[r2SCAN with spin–orbit coupling] Rb2TiMoN4 (I-4): r2SCAN band gap with spin-orbit coupling = 1.73 eV
[r2SCAN with spin–orbit coupling] La2SnI8 (C2/m): r2SCAN band gap with spin-orbit coupling = 1.91 eV
[r2SCAN with spin–orbit coupling] C3H12Ga2N2Se7 (P21): r2SCAN band gap with spin-orbit coupling = 1.87 eV
[r2SCAN with spin–orbit coupling] BrCs2HO (P21/m, no. 11): r2SCAN band gap with spin-orbit coupling = 4.11 eV
[r2SCAN with spin–orbit coupling] Se6Sn5Sr (C2/m, no. 12): r2SCAN band gap with spin-orbit coupling = 0.19 eV
[r2SCAN with spin–orbit coupling] Ba6ClH2N3 (P-3m1, no. 164): r2SCAN band gap with spin-orbit coupling = 1.27 eV
[r2SCAN with spin–orbit coupling] Cl6InMgTl (P-31c, no. 163): r2SCAN band gap with spin-orbit coupling = 3.62 eV
[r2SCAN with spin–orbit coupling] Rb3SbO4 (I-42m): r2SCAN band gap with spin-orbit coupling = 3.05 eV
[r2SCAN with spin–orbit coupling] AgI3O8 (Pnc2, no. 30): r2SCAN band gap with spin-orbit coupling = 2.39 eV
[r2SCAN with spin–orbit coupling] Li4O8Pb3 (R-3m, no. 166): r2SCAN band gap with spin-orbit coupling = 1.58 eV
[r2SCAN with spin–orbit coupling] Ba2MoN5Ta (Cmc21, no. 36): r2SCAN band gap with spin-orbit coupling = 1.71 eV
[r2SCAN with spin–orbit coupling] alpha-Sr3(PO4)2 (R-3m): r2SCAN band gap with spin-orbit coupling = 6.44 eV
[r2SCAN with spin–orbit coupling] F5KORb2Ti (I4mm, no. 107): r2SCAN band gap with spin-orbit coupling = 4.66 eV
[r2SCAN with spin–orbit coupling] RbNaAgBi (P21/m): r2SCAN band gap with spin-orbit coupling = 0.63 eV
[r2SCAN with spin–orbit coupling] Rb6CaI8 (R-3): r2SCAN band gap with spin-orbit coupling = 4.08 eV
[r2SCAN with spin–orbit coupling] C20H24 (R-3, no. 148): r2SCAN band gap with spin-orbit coupling = 4.64 eV